Formula; Space group; System; Functional; Remark; Result
orthorhombic BeSiN2; Pna2_1; neutral vacancy on the N sublattice (site 2 of 2), 32-atom cell; mBJ; -; "net spin moment of the cell 1 μB; largest spin moment on one atom 0.196 μB"
HfTiCu(110); I4mm; 8.6 Å film; r²SCAN; -; surface energy 2.11 J/m2
K2HgSnSe4(100); I-42m; 12.0 Å film; LAK; doubtful: it includes the strain energy of another functional's geometry; surface energy 0.24 J/m2
IrPdNi2Si2; P4mm; -; OFR2; -; theoretical band gap 0.00 eV
CaSn2Te3(10-10); P-3m1; 7.7 Å film; r²SCAN; -; ionization potential 4.92 eV
Sc2NiGa; -; (110)-oriented film, about 9 Å thick (on the ordered crystal's own axes); HSE06; -; density of states within about 0.2 eV of the Fermi level 0.607 states/eV per atom
ordered Li3As0.5Sb0.5; P-6m2; -; PBEsol; -; "elastic constant C13 2.45 GPa; elastic constant C33 84.87 GPa; elastic constant C44 18.19 GPa; Poisson's ratio (Hill average) 0.180; longitudinal speed of sound in a polycrystal 4.946 km/s; transverse speed of sound in a polycrystal 3.090 km/s"
TiMoCN; P63mc; -; PBEsol+DMFT; -; "largest lasting moment of a d shell in the paramagnet 0.199 μB; largest instantaneous moment of a d shell 1.727 μB"
PtVMoSe6; Cm; isolated sheet, 2 layers; rVV10; -; cleavage energy 0.60 J/m2
Co2PtAl4; C2/m; -; GAM; -; density of states within about 0.4 eV of the Fermi level 0.458 states/eV per atom
EuHgSnS4; Ama2; neutral vacancy on the Eu sublattice, 28-atom cell, from the pure elements; SevenNet-l3i5 (machine-learned potential); -; formation energy 5.30 eV
Al6C3N2; R-3m; substitutional Te impurity at the N site, 1 in 8; PBEsol; doubtful; "net spin moment of the cell 0.206 μB; largest spin moment on one atom 0.007 μB"